HSE06+D3 gives Si₂H₄O₂SSe [Pc] a calculated Eg^dir of 4.492 eV and a directionally averaged hole effective mass (harmonic mean) of 2.700 m_0.
Stillinger-Weber (force field) predicts that Hg₂Zn₃S₂Te₃ [R3m] has an elastic stiffness constant C44 of 20.89 GPa, a VRH Poisson's ratio of 0.344, a polycrystalline longitudinal elastic wave velocity vl of 3.852 km/s, a transverse wave speed cT in a polycrystalline solid of 1.879 km/s and a θD from the mean sound velocity of 210.3 K.